Simulation summary

1. α-cristobalite SiO<sub>2</sub>(101) with 4.9 single Si-OH groups per nm², reaction O-AlMe(OiPr)* + H2O + H2O → O-Al(OH)(OiPr)* + CH4 + H2O (co-reactant's ligand exchange; following O-H* + AlMe2(OiPr) → O-AlMe(OiPr)* + CH4; the grafted Al is bonded to one O and one OH of the surface), cell cross-section 1.63 nm² parallel to the surface: ωB97M-V//r²SCAN+rVV10 (remark: not checked against measurements) co-adsorption energy of both molecules before reaction (negative if bound) -1.51 eV, reaction energy (from the separated reactants to the separated products) -1.34 eV, reaction energy (from the separated reactants to the separated products, at the best site found) -1.45 eV, reaction energy (from the separated reactants to the adsorbed products, before desorption) -2.06 eV, desorption energy of both gaseous products 0.72 eV